TiMoCN in P-3m1, Sn-for-Ti substitution (Sn$_{Ti}$) (next to 6 N), 1 in every 8 substituted
functional: HISS+SOC
remark: doubtful: the cells may be in different spin or electronic states, so their differences needn't come from the stated change
density of states within about 0.4 eV of the Fermi energy: 0.280 states/eV per atom

Sn$_4$Zn$_4$Te$_5$Se$_3$ in Cmm2
functional: LDA+SOC
density of states within about 0.4 eV of the Fermi energy: 0.132 states/eV per atom